Calculated properties

At the MACE-MPA-0 (machine-learned potential) level, Bi1 Cl6 Li2 Rb1 (R-3, #148) shows an elastic constant C44 of 4.79 GPa, a Poisson's ratio (Hill average) of 0.294, a longitudinal speed of sound in a polycrystal of 2.881 km/s, a transverse speed of sound in a polycrystal of 1.555 km/s and an elastic Debye temperature of 164.3 K. At the hybrid DFT (HSE06) level, a neutral Zr vacancy (VZr) in Hf3 Ni1 Sb2 Zr3 (P31m, #157) (27-atom cell) shows a density of states within about 0.4 eV of the Fermi level of 0.578 states/eV per atom. According to hybrid DFT (HSE06), the (10-11) surface plane of Ta6 V7 (R-3m, #166) (8.5 Å film) has a work function of 4.03 eV. At the DFT (PBEsol) level, the (010) surface plane of Ba4 I4 Te1 (C2/m, #12) (4.9 Å film) shows a mean distance to the nearest neighbour of 3.336 Å, a distance between the film's outermost nuclei of 4.094 Å and a shortest distance between two atoms of 3.239 Å. At the MACE-MPA-0 (machine-learned potential) level, Al2 Co1 Nb4 Ni5 (Amm2, #38) (remark: doubtful: the cell and its end members may not have kept one structure) shows an energy of mixing from Nb2Co3Al and Nb2Ni3Al in the P63/mmc structure of -2.845 meV/atom. According to DFT (r2SCAN), a neutral interstitial O atom (O_i) in Ga1 N1 Sc2 Y1 (P4/mmm, #123) (30-atom cell) has a density of states within about 0.4 eV of the Fermi level of 0.408 states/eV per atom. According to DFT (PBEsol), the (010) surface plane of Cu2 Se3 Si1 (Cc, #9) (11.6 Å film) has a calculated smallest direct gap of 0.686 eV. According to BEEF-vdW, PtAlO4 (Pmmm) has a density of states within about 0.4 eV of the Fermi level of 0.554 states/eV per atom.